Calculated properties

Pd$_{5}$CuAl$_{6}$ (space group Cmmm); r²SCAN; density of electronic states at ε$_{F}$: 0.26 per eV per atom
LaNi$_{4}$Pd (space group Cmmm); r²SCAN; density of electronic states at ε$_{F}$: 0.77 per eV per atom
Ca2PtZn2 (space group C2/m); r²SCAN; density of electronic states at ε$_{F}$: 0.54 per eV per atom
La2AuIn7 (space group P4mm); r²SCAN; density of electronic states at ε$_{F}$: 0.28 per eV per atom
Sc$_{3}$Ir$_{4}$Zn (space group P4/mmm); r²SCAN; density of electronic states at ε$_{F}$: 0.26 per eV per atom
V$_{13}$Al$_{3}$ (space group Amm2); r²SCAN; density of electronic states at ε$_{F}$: 0.76 per eV per atom
La$_{6}$AgTe$_{8}$ (space group R$\bar{3}$); r2SCAN+rVV10; density of electronic states at ε$_{F}$: 0.45 per eV per atom
SrCuBiAs (space group P4/nmm); r2SCAN+rVV10; density of electronic states at ε$_{F}$: 0.50 per eV per atom